Simulation summary

According to PBE, Ni2CoTa3C [Fd-3m, #227] has a lattice parameter a of 11.32 angstrom.
According to PBE+U, V2Na3SbO6 [C2/m, #12] has a lattice parameter a of 5.512 angstrom, a lattice parameter b of 9.542 angstrom, a lattice constant c of 5.739 angstrom and a conventional unit-cell parameter β of 108.7 deg.